Calculated properties

ordered Ga0.8In0.2Sb (No. 44) by GGA-PBEsol → lowest ω_opt(Γ) (< 0 if imaginary) 37.92 cm^-1
Cd3Zn2SSe4 (R3m) by GGA-PBEsol (remark: doubtful) → one-third of the trace of the high-frequency dielectric tensor 7.640, mean long-wavelength refractive index 2.764
ordered RhGa0.25Al0.75 (No. 123) by AM05 → near-Fermi-level density of states (DOS, window half-width ≈ 0.2 eV) 0.328 states/eV per atom
AgBr3ClCsCuTl (No. 1) by PET-MAD-S 1.6 (machine-learned potential) → incompressibility 10 GPa
Ag2B (No. 58), using the Pd2B cell parameters by HSE06 → near-Fermi-level density of states (DOS, window half-width ≈ 0.4 eV) 0.394 states/eV per atom, max. Γ phonon freq. (computed cell) 628.5 cm^-1
HfTi2GeO8 (Immm) by GGA-PBEsol → formation energy -2.8 eV atom⁻¹
FeSbV (No. 194), +1.5% uniaxial strain parallel to [1-100] by MS-PBEl (remark: doubtful) → net magnetization 0.5 μB per atom
Nb6MoW3 (Amm2) by r²SCAN+D3(BJ) → atomic volume 17 Å3/atom
ordered Al0.25In0.75As0.25Sb0.75 (No. 25) by rMGGAC → me* 0.14 m0
AgBa2Cd2CuS5 (No. 8), biaxial ε∥ = +1.5%, (001) plane by HSE06 → a 14.78 Å, lattice constant b 4.244 Å, unit-cell parameter c 9.517 Å, D_calc 5.140 g/cc, ⟨dNN⟩ 2.603 Å, shortest Cu–X distance (X in the first shell) 2.316 Å
HfMo2Nb (No. 225) by r²SCAN → near-Fermi-level density of states (DOS, window half-width ≈ 0.2 eV) 1.120 states/eV per atom, Fermi-surface average of vF 5.441 10⁵ m/s, directionally averaged bare plasma frequency 8.063 eV, ρ0λ averaged over transport directions 5.159 10⁻¹⁶ Ω m²
Ba2H2Se (No. 164), at 2 gigapascals by r²SCAN+D4 → static dielectric constant κ 9
CGe2Si2Zr (No. 44), biaxial ε∥ = +1.5%, (100) plane by PET-OMat-S (machine-learned potential) → strain energy Es 4.630 meV atom⁻¹, mean in-plane stress (negative in compression) 2.558 GPa
CNTiV (No. 129) by MACE-MPA-0 (machine-learned potential) → atomic volume 9 Å3/atom
TaTi (No. 123) by r²SCAN-L → atomic volume 18 Å3/atom
B2CoRe (No. 38) by GGA-PBEsol → incompressibility 346 GPa
As2CsK2RbZn (No. 160) by PET-OMat-S (machine-learned potential) → formation energy -0.4 eV atom⁻¹
Ag2Cu2Te4Ti (No. 121) by WC → calculated energy gap 1.0 eV
CrTi2 (No. 63) by SevenNet-l3i5 (machine-learned potential) (remark: doubtful: the cell is unstable against strain in DFT) → arithmetic mean of the Voigt and Reuss shear moduli 24.93 GPa, modulus of elasticity (Hill average) 71.12 GPa, Poisson's ratio (Voigt–Reuss–Hill average) 0.426, polycrystalline P-wave velocity 5.955 km/s, isotropic aggregate VS 2.132 km/s, θD^el 293.0 K
Ga2N4SnZn (No. 6) by TASK → calculated direct band gap 1.100 eV
B2NP (No. 115) by LDA → me* 0.23 m0
O6PbRhRu (No. 149), at 8 gigapascals by HSE06 (remark: doubtful) → calculated energy gap 0.6 eV
BaMgB2O5 (C2), -1% biaxial strain in the (100) plane by HSE06 → calculated direct band gap 6.455 eV, strain energy Es 0.922 meV atom⁻¹, mean in-plane stress (negative in compression) -1.122 GPa
GaPt7 (No. 225) by r²SCAN+SOC → atomic volume 15 Å3/atom